* trigonal KS2Sc (space group #164): HISS elastic stiffness constant C13 21.57 GPa, elastic stiffness constant C33 113.4 GPa, elastic stiffness constant C44 25.00 GPa, ν_H 0.248, v_L (polycrystal) 6.045 km/s, polycrystalline transverse sound velocity 3.499 km/s
* tetragonal IrTaV2 (space group #131): PET-MAD-S 1.6 (machine-learned potential) V/N 14.9 Å³ per atom
* tetragonal Cl2Cs2I2Mg (space group #139), -1.5% uniaxial deformation along [100]: r2SCAN unit-cell parameter c 18.58 Å, ρ 3.914 g/cm^3, mean nearest-neighbor separation 2.981 Å, distance from chlorine to the closest atom in its first coordination shell 2.618 Å, distance from Cl to its farthest first-shell neighbor 2.681 Å, average lateral strain 0.516 %
* Co2NiPt2Cu (space group I4/mmm): r2SCAN N(E) within ~0.4 eV of E_F 0.761 states/eV per atom, spin polarization near the Fermi level -60.15 %, highest Gamma-point phonon wavenumber of the calculated cell 263.1 cm^-1, maximum spin magnetic moment on a single atom 2.136 μB, ΔE_mix vs. P4/mmm Co2Pt3Cu and P4/mmm Co2Ni3Cu -0.585 meV/atom
* cubic AgLaMgY (space group #216): WC N(E) within ~0.2 eV of E_F 1.270 states/eV per atom, average v_F 2.435 10⁵ m/s
* tetragonal AgHf5 (space group #123): HISS V/N 21.9 Å³ per atom
* orthorhombic NiGe (space group Pnma), -3% biaxial strain in the (001) plane: r2SCAN distance from Ni to its farthest first-shell neighbor 2.921 Å, relative change in the (001) interplanar spacing 3.741 %
* Ca2La4CoNi3 (space group Cm): r2SCAN V/N 26.5 Å³ per atom